When O atoms randomly occupying interstitial sites in TiAl (titanium aluminide) (No. 123) (2.9 for every 100 atomic sites of the perfect crystal) is calculated with DFT (PBEsol), the calculated density is 3.94 g cm⁻³ and the volume change relative to the perfect crystal with the same number of lattice sites (uncertainty at least 0.5 percentage points) is 1.1 %.
When P42/nmc tetragonal Hf0.5Zr0.5O2 containing 12.5% gallium and 12.5% niobium on the metal sites (cell and ions relaxed to zero stress, single Hf12Zr12Ga4Nb4O64 SQS cell) is calculated with r2SCAN+rVV10 (remark: the tetragonal cell is distorted, and is tetragonal only on average), the theoretical density is 7.669 g cm⁻³ and the effective polar phonon frequency is 221 1/cm.
We ran r2SCAN+rVV10 on tetragonal (P42/nmc) ZrO2 with Zn on 9.38% of the cation sites and compensating vacancies on 4.69% of the O sites (stress-free, one quasi-random Zr29Zn3O61 cell) (remark: the tetragonal cell is distorted, and is tetragonal only on average) and found that its theoretical density is 5.919 g cm⁻³ and its effective polar phonon frequency is 276 1/cm.
We ran DFT (PBEsol) on Ni randomly substituted for Al in Ni2Al3 (No. 164) (20% of Al sites, equivalent to 12.0 per 100 total lattice sites) and found that its calculated density is 5.54 g cm⁻³ and its volume change relative to the perfect crystal with the same number of lattice sites (uncertainty at least 0.5 percentage points) is -3.2 %.
When Ru randomly substituted for Si in Ru2Si (No. 62) (19% of Si sites, equivalent to 6.2 per 100 total lattice sites) is calculated with DFT (PBEsol), the calculated density is 10.4 g cm⁻³ and the volume change relative to the perfect crystal with the same number of lattice sites (uncertainty at least 0.5 percentage points) is 1.1 %.
We ran r2SCAN+rVV10 on wurtzite Al0.67Sc0.33N with 4.17% Ti on the cation sublattice and 4.17% C on the anion sublattice (cell and ions relaxed to zero stress, single Al30Sc16Ti2C2N46 SQS cell) and found that its theoretical density is 3.420 g cm⁻³, its effective polar phonon wavenumber perpendicular to c is 611 1/cm and its effective polar phonon frequency along c is 478 1/cm.
We ran r2SCAN+rVV10 on P42/nmc-phase HfO2 with 6.25% Y and 3.12% Si cation substitution, compensated by vacancies on 1.56% of the O sites (cell and ions relaxed to zero stress, single Hf29Y2SiO63 SQS cell) and found that its theoretical density is 10.051 g cm⁻³ and its effective polar phonon frequency is 212 1/cm.
When amorphous-phase Rh65Al35 (melted and then quenched) is calculated with DFT (PBEsol) (remark: a learned potential made the glass), the mass density ρ is 9.14 g cm⁻³.